DFT results

With PBEsol, we obtain for HgCdBeSe₃ (#156) (lattice fixed to that of BeCdHgS₃) a mean distance to the nearest neighbour of 2.315 Å and a mean distance from the Se site to its first shell of neighbours of 2.376 Å. With r²SCAN, we obtain for HfZr3P2 (I4mm) (on the lattice of HfTi3P2) a mean distance to the nearest neighbour of 2.547 Å and a mean distance from the Zr site to its first shell of neighbours of 2.614 Å. With r²SCAN, we obtain for wurtzite-kesterite ZnAg₂SiS₄ (+3% (010) biaxial strain, out-of-plane dimension fixed) a mean distance to the nearest neighbour of 2.288 Å, a shortest distance from Ag to its first shell of neighbours of 2.573 Å and a longest distance from Ag to its first shell of neighbours of 2.796 Å. Calculations on Hf3Si2 (P4/mbm) (+1% biaxial strain in the (001) plane, other dimensions held) with r²SCAN yield a mean distance to the nearest neighbour of 2.644 Å, a shortest distance from Si to its first shell of neighbours of 2.476 Å and a longest distance from Si to its first shell of neighbours of 2.807 Å. Calculations on CuZnZr (#187) (lattice fixed to that of ZrAuCu) with r²SCAN yield a mean distance to the nearest neighbour of 2.699 Å and a mean distance from the Zn site to its 11 nearest neighbours of 2.857 Å. With r²SCAN, we obtain for D03 Fe₃Ge (+3% (110) biaxial strain, out-of-plane dimension fixed) a mean distance to the nearest neighbour of 2.516 Å, a shortest distance from Fe to its first shell of neighbours of 2.515 Å and a longest distance from Fe to its first shell of neighbours of 2.566 Å. With HSE06, we obtain for barium zincate (BaZnO₂) (#152) ([11̄00] axis strained by -3%, remaining dimensions unchanged) a mean distance to the nearest neighbour of 2.083 Å, a shortest distance from Zn to its first shell of neighbours of 1.909 Å and a longest distance from Zn to its first shell of neighbours of 2.026 Å. With r²SCAN, we obtain for Ca2HgZnSe4 (R3m) (on the lattice of Ca2HgZnS4) a mean distance to the nearest neighbour of 2.547 Å and a mean distance from the Se site to its first shell of neighbours of 2.578 Å. With r²SCAN, we obtain for CuLa₂Si₃ (#187) (lattice fixed to that of La₂AgSi₃) a mean distance to the nearest neighbour of 2.724 Å and a mean distance from the Cu site to its 3 nearest neighbours of 2.460 Å. Calculations on AlAu₂ (#140) (lattice fixed to that of Au₂In) with PBEsol yield a mean distance to the nearest neighbour of 2.840 Å and a mean distance from the Al site to its 8 nearest neighbours of 2.845 Å. Calculations on Rh₂InSi (#123) (lattice fixed to that of MgRh₂Si) with r²SCAN yield a mean distance to the nearest neighbour of 2.544 Å and a mean distance from the In site to its 14 nearest neighbours of 2.872 Å. With r²SCAN, we obtain for Ti₃HfP₄ (#221) (lattice fixed to that of HfZr₃P₄) a mean distance to the nearest neighbour of 2.637 Å and a mean distance from the Ti site to its 6 nearest neighbours of 2.637 Å. With r²SCAN, we obtain for Al₃NAs₂ (#119) ([110] axis strained by +1.5%, remaining dimensions unchanged) a mean distance to the nearest neighbour of 2.226 Å, a shortest distance from Al to its first shell of neighbours of 2.052 Å and a longest distance from Al to its first shell of neighbours of 2.399 Å. Calculations on W₃V₅ (#65) (lattice fixed to that of Ta₅W₃) with r²SCAN yield a mean distance to the nearest neighbour of 2.805 Å and a mean distance from the V site to its first shell of neighbours of 2.912 Å. With r²SCAN, we obtain for NiPtIrSi₃ (#160) (lattice fixed to that of CoPtNiSi₃) a mean distance to the nearest neighbour of 2.268 Å and a mean distance from the Ir site to its 8 nearest neighbours of 2.462 Å. With r²SCAN, we obtain for CdK₂GeS₄ (#82) (lattice fixed to that of K₂CdGeSe₄) a mean distance to the nearest neighbour of 2.601 Å and a mean distance from the S site to its 2 nearest neighbours of 2.437 Å. With PBEsol, we obtain for Al2In (Pmmn) (on the lattice of Mg2In) a mean distance to the nearest neighbour of 2.948 Å and a mean distance from the Al site to its first shell of neighbours of 3.199 Å. With r²SCAN, we obtain for Al₃PSb₂ (#119) (-4.5% (001) biaxial strain, out-of-plane dimension fixed) a mean distance to the nearest neighbour of 2.466 Å, a shortest distance from Al to its first shell of neighbours of 2.369 Å and a longest distance from Al to its first shell of neighbours of 2.567 Å. Calculations on GaCd₂Au (#160) (lattice fixed to that of AuIn₂Ga) with r²SCAN yield a mean distance to the nearest neighbour of 2.772 Å and a mean distance from the Cd site to its first shell of neighbours of 3.133 Å. Calculations on K2GeCl6 (I4/m) (+1.5% shear strain between [100] and [001]) with r²SCAN yield a mean distance to the nearest neighbour of 2.532 Å, a shortest distance from Cl to its first shell of neighbours of 2.305 Å and a longest distance from Cl to its first shell of neighbours of 2.310 Å. With r²SCAN, we obtain for Nb4B2SnSe (P-6m2) (on the lattice of Nb4B2SnS) a mean distance to the nearest neighbour of 2.384 Å and a mean distance from the Se site to its 6 nearest neighbours of 2.654 Å. Calculations on Ag₃Pt₅ (#166) (lattice fixed to that of Pt₅Pd₃) with r²SCAN yield a mean distance to the nearest neighbour of 2.770 Å and a mean distance from the Ag site to its 12 nearest neighbours of 2.775 Å. Calculations on Ba2SnO4 (Pbam) (on the lattice of Ba2PtO4) with HSE06 yield a mean distance to the nearest neighbour of 2.220 Å and a mean distance from the Sn site to its 6 nearest neighbours of 2.121 Å. With PBEsol, we obtain for iron dicarbide (FeC₂) (#65) (lattice fixed to that of FeB₂) a mean distance to the nearest neighbour of 1.646 Å and a mean distance from the C site to its 3 nearest neighbours of 1.524 Å. Calculations on AlNi₄CuP (#123) (lattice fixed to that of PdNi₄AlP) with r²SCAN yield a mean distance to the nearest neighbour of 2.338 Å and a mean distance from the Cu site to its 12 nearest neighbours of 2.573 Å. Calculations on strontium aluminum niobate (Sr₂AlNbO₆) (#87) ([110] axis strained by +2.4%, remaining dimensions unchanged) with PBEsol yield a mean distance to the nearest neighbour of 2.086 Å, a shortest distance from Al to its first shell of neighbours of 1.904 Å and a longest distance from Al to its first shell of neighbours of 1.971 Å. Calculations on Ga₅N₄As (#119) (lattice fixed to that of Al₅N₄As) with r²SCAN yield a mean distance to the nearest neighbour of 1.970 Å and a mean distance from the Ga site to its first shell of neighbours of 1.935 Å. With r2SCAN+D3(BJ), we obtain for NbTe2Br2 (P-1) (on the lattice of NbSe2Br2) a mean distance to the nearest neighbour of 2.693 Å and a mean distance from the Te site to its first shell of neighbours of 2.637 Å. Calculations on V₄Hf (#12) (lattice fixed to that of HfNb₄) with PBEsol yield a mean distance to the nearest neighbour of 2.586 Å and a mean distance from the V site to its 14 nearest neighbours of 3.043 Å. With r²SCAN, we obtain for Ca₂SrBaO₂S₂ (#156) (lattice fixed to that of BaSrCd₂O₂S₂) a mean distance to the nearest neighbour of 2.341 Å and a mean distance from the Ca site to its first shell of neighbours of 2.101 Å. Calculations on InMgRbBr₆ (#149) (lattice fixed to that of RbCdInBr₆) with r²SCAN yield a mean distance to the nearest neighbour of 2.795 Å and a mean distance from the Mg site to its 6 nearest neighbours of 2.706 Å. Calculations on AgAlO2 (P63/mmc) (+1.12% shear strain between [11-20] and [0001]) with r²SCAN yield a mean distance to the nearest neighbour of 1.965 Å, a shortest distance from Al to its first shell of neighbours of 1.916 Å and a longest distance from Al to its first shell of neighbours of 1.917 Å.